Within r²SCAN0, Mg3GeO [Pm-3m] is found to have a mean atomic volume of 14 Å³ per atom. Within HSE06, rubidium scandium cadmium fluoride (RbScCdF₆) [P312] is found to have a mean atomic volume of 19 Å³ per atom. Within r²SCAN+SOC, the Y-Ru-Cu compound YRuCu [Imma] is found to have a mean atomic volume of 17 Å³ per atom. magnesium tin oxide (Mg₂SnO₄) [P3̄m1] was studied in rigid-ion Morse (force field), where its mean atomic volume equals 12 Å³ per atom. Within MACE-MPA-0+D3(BJ) (machine-learned potential), Pt₂CdZnMg₂O₈ [Imm2] (+1% uniaxial strain along [010]) is found to have a mean atomic volume of 12 Å³ per atom. Within HSE06, K₂Cs₂OI₂ [I4/mmm] is found to have a mean atomic volume of 41 Å³ per atom. Within MACE-MPA-0 (machine-learned potential), Sr2LuFeO6 [Fm-3m] (remark: not the ground state) is found to have a mean atomic volume of 13 Å³ per atom. Zn₄Mg₂S₅Se [Pmm2] was studied in r2SCAN, where its mean atomic volume equals 17 Å³ per atom.